Calculated properties

We ran r2SCAN on Mg2SiGeO6 (Cm, monoclinic) (remark: doubtful: the cell and its end members may not have kept one structure) and found that its excess enthalpy over a mechanical mixture of Cm MgSiO3 and Cm MgGeO3 is -34.17 meV/atom.